Formula	Space group	Theory	Density [g/cm³]	Energy above the convex hull of competing phases [meV/atom]	E_coh per atom [eV atom⁻¹]
CuZr2N3	No. 71	r2SCAN	6.59	100	6.25
ZrSeF2	P-1	r²SCAN+rVV10	5.00	44	5.71